DFT results

Y5Ru4Cu (P4/mmm) / DFT-r2SCAN / states at the Fermi level per eV per atom of its element (Y 4d): 0.41 / states at the Fermi level per eV per atom of its element (Ru 4d): 0.43 / states at the Fermi level per eV per atom of its element (Cu 3d): 0.091
AgIr2Ca8 (Cm) / DFT-r2SCAN / states at the Fermi level per eV per atom of its element (Ca 3d): 0.37 / states at the Fermi level per eV per atom of its element (Ir 5d): 0.19 / states at the Fermi level per eV per atom of its element (Ag 4d): 0.022
La4RuRh2 (C2/m) / DFT-r2SCAN / states at the Fermi level per eV per atom of its element (La 5d): 0.53 / states at the Fermi level per eV per atom of its element (La 4f): 0.049 / states at the Fermi level per eV per atom of its element (Ru 4d): 0.16 / states at the Fermi level per eV per atom of its element (Rh 4d): 0.16
Zn2Pt9Cr (P4/mmm) / DFT-r2SCAN / states at the Fermi level per eV per atom of its element (Cr 3d): 1.16 / states at the Fermi level per eV per atom of its element (Pt 5d): 0.88 / states at the Fermi level per eV per atom of its element (Zn 3d): 0.011
CaLaCuAl7 (P4mm) / DFT-r2SCAN / states at the Fermi level per eV per atom of its element (Ca 3d): 0.23 / states at the Fermi level per eV per atom of its element (La 5d): 0.38 / states at the Fermi level per eV per atom of its element (La 4f): 0.11 / states at the Fermi level per eV per atom of its element (Cu 3d): 0.053 / states at the Fermi level per eV per atom of its element (Al 3p): 0.18
Bi2InPd3 (Cmcm) / DFT-r2SCAN / states at the Fermi level per eV per atom of its element (Pd 4d): 0.31 / states at the Fermi level per eV per atom of its element (In 5s): 0.11 / states at the Fermi level per eV per atom of its element (In 5p): 0.42 / states at the Fermi level per eV per atom of its element (Bi 6s): 0.064 / states at the Fermi level per eV per atom of its element (Bi 6p): 0.50
InIrCa (Pnma) / DFT-r2SCAN / states at the Fermi level per eV per atom of its element (Ca 3d): 0.22 / states at the Fermi level per eV per atom of its element (Ir 5d): 0.46 / states at the Fermi level per eV per atom of its element (In 5s): 0.063 / states at the Fermi level per eV per atom of its element (In 5p): 0.44
Rh4MgY (F-43m) / DFT-r2SCAN / states at the Fermi level per eV per atom of its element (Y 4d): 0.28 / states at the Fermi level per eV per atom of its element (Rh 4d): 0.81
Ti2Ge (P4/nmm) / DFT-r2SCAN / states at the Fermi level per eV per atom of its element (Ti 3d): 0.90 / states at the Fermi level per eV per atom of its element (Ge 4s): 0.003 / states at the Fermi level per eV per atom of its element (Ge 4p): 0.082
Ti6CSb2 (I4/mmm) / DFT-r2SCAN / states at the Fermi level per eV per atom of its element (Ti 3d): 0.85 / states at the Fermi level per eV per atom of its element (C 2p): 0.097 / states at the Fermi level per eV per atom of its element (Sb 5s): 0.009 / states at the Fermi level per eV per atom of its element (Sb 5p): 0.069
L12 Mn3Ge (Pm-3m) / DFT-r2SCAN / states at the Fermi level per eV per atom of its element (Mn 3d): 0.57 / states at the Fermi level per eV per atom of its element (Ge 4s): 0.019 / states at the Fermi level per eV per atom of its element (Ge 4p): 0.17
PtZnCa2O6 (P2_1/c) / DFT-r2SCAN / states at the Fermi level per eV per atom of its element (Ca 3d): 0.055 / states at the Fermi level per eV per atom of its element (Zn 3d): 0.082 / states at the Fermi level per eV per atom of its element (Pt 5d): 1.33 / states at the Fermi level per eV per atom of its element (O 2p): 0.43
Zr2Ni4ZnAl (P-3m1) / DFT-r2SCAN / states at the Fermi level per eV per atom of its element (Zr 4d): 0.94 / states at the Fermi level per eV per atom of its element (Ni 3d): 0.41 / states at the Fermi level per eV per atom of its element (Zn 3d): 0.018 / states at the Fermi level per eV per atom of its element (Al 3p): 0.69
Zn8Mg3Sr3 (Immm) / DFT-r2SCAN / states at the Fermi level per eV per atom of its element (Sr 4d): 0.79 / states at the Fermi level per eV per atom of its element (Zn 3d): 0.005
GaTaHf (Fmmm) / DFT-r2SCAN / states at the Fermi level per eV per atom of its element (Hf 5d): 0.30 / states at the Fermi level per eV per atom of its element (Ta 5d): 0.46 / states at the Fermi level per eV per atom of its element (Ga 4s): 0.004 / states at the Fermi level per eV per atom of its element (Ga 4p): 0.079
Pt4Fe (I4/m) / DFT-r2SCAN / states at the Fermi level per eV per atom of its element (Fe 3d): 1.05 / states at the Fermi level per eV per atom of its element (Pt 5d): 0.86
Y3La2S4 (C2/m) / DFT-r2SCAN / states at the Fermi level per eV per atom of its element (La 5d): 0.91 / states at the Fermi level per eV per atom of its element (La 4f): 0.15 / states at the Fermi level per eV per atom of its element (Y 4d): 0.65 / states at the Fermi level per eV per atom of its element (S 3p): 0.077
PdLa2Ca (Pnma) / DFT-r2SCAN / states at the Fermi level per eV per atom of its element (Ca 3d): 0.34 / states at the Fermi level per eV per atom of its element (La 5d): 0.92 / states at the Fermi level per eV per atom of its element (La 4f): 0.070 / states at the Fermi level per eV per atom of its element (Pd 4d): 0.090
In2Zr9Mg (P4/mmm) / DFT-r2SCAN / states at the Fermi level per eV per atom of its element (Zr 4d): 1.05 / states at the Fermi level per eV per atom of its element (In 5s): 0.017 / states at the Fermi level per eV per atom of its element (In 5p): 0.19
Y2Pd3Al9 (C2/c) / DFT-r2SCAN / states at the Fermi level per eV per atom of its element (Y 4d): 1.18 / states at the Fermi level per eV per atom of its element (Pd 4d): 0.27 / states at the Fermi level per eV per atom of its element (Al 3p): 0.23
Ba2GdCmO6 (Fm-3m) / DFT-r2SCAN / states at the Fermi level per eV per atom of its element (Ba 5d): 0.001 / states at the Fermi level per eV per atom of its element (Gd 5d): 0.036 / states at the Fermi level per eV per atom of its element (Gd 4f): 0.039 / states at the Fermi level per eV per atom of its element (Cm 6d): 0.006 / states at the Fermi level per eV per atom of its element (Cm 5f): 0.57 / states at the Fermi level per eV per atom of its element (O 2p): 0.14
Sc4InBiO (Cmcm) / DFT-r2SCAN / states at the Fermi level per eV per atom of its element (Sc 3d): 0.70 / states at the Fermi level per eV per atom of its element (In 5s): 0.011 / states at the Fermi level per eV per atom of its element (In 5p): 0.25 / states at the Fermi level per eV per atom of its element (Bi 6s): 0.008 / states at the Fermi level per eV per atom of its element (Bi 6p): 0.096 / states at the Fermi level per eV per atom of its element (O 2p): 0.039
Au2Mg5Y (Immm) / DFT-r2SCAN / states at the Fermi level per eV per atom of its element (Y 4d): 1.17 / states at the Fermi level per eV per atom of its element (Au 5d): 0.051
Os5Sc2B4 (Pbam) / DFT-r2SCAN / states at the Fermi level per eV per atom of its element (Sc 3d): 0.19 / states at the Fermi level per eV per atom of its element (Os 5d): 0.16 / states at the Fermi level per eV per atom of its element (B 2p): 0.042